Simulation summary

Formula; Symmetry; Case; Functional; Remark; Result
α-cristobalite SiO2 (101) with a trimethylsiloxy grafting density of 2.4 nm⁻² and a surface OH density of 2.4 nm⁻²; -; "O atom (in O3; bonded to 2 O) of reacted O3 (turned into CH3O3 (with CH3 from the slab, on Si)), coverage 0.61 × 10¹⁴ cm⁻²"; r²SCAN on r²SCAN+rVV10 geometries; "one of several forms of this termination; other products may be lower"; net Bader charge of the oxygen atom in the ground state -0.06 e
hydroxyl-covered monoclinic HfO2(-111) with OH densities of 2.3 nm⁻² (terminal) and 2.3 nm⁻² (bridging); -; "surface O atom (bonded to Hf, and to Hf of the adsorbate; 0.3 Å above the adsorbate-free surface's top heavy atom) beside the adsorbed product of the step O-H* + O-Hf(C5H5)(NMe2)2* → (O)2Hf(C5H5)(NMe2)* + HNMe2 (earlier: HfCp(NMe2)3 binds at O-H and loses NMe2 as HNMe2), coverage 0.76 × 10¹⁴ cm⁻²"; r²SCAN on r²SCAN+rVV10 geometries; the product may have lower forms; "net Bader charge of the oxygen atom in the ground state -1.21 e; atoms-in-molecules (AIM) charge on O with the core vacancy present and its charge counted -0.73 e"
corundum (Al2O3); -; Mg dopant on an Al site (MgAl), charge -1, atom: O with 3 Al at 1.81 to 1.92 Å and 1 Mg at 1.95 Å, 1.9 Å from the defect; r2SCAN; -; "net Bader charge on O in the ground state -1.66 e; O Bader charge variation ΔQ with respect to the perfect lattice 0.01 e"
ZrHfO4; Pc; defect pair of interstitial H and the O self-interstitial (H_i–O_i), polar orthorhombic phase, Hf and Zr in alternate (001) planes, charge -1, on the O site with 2 Hf at 2.04 to 2.14 Å and 1 Zr at 2.17 Å, atom: O with 1 H at 0.98 Å, 1 Hf at 2.13 Å, 2 Zr at 2.24 to 2.34 Å and 5 O at 2.35 to 2.75 Å, part of the defect; r2SCAN; -; net Bader charge on O in the ground state -1.32 e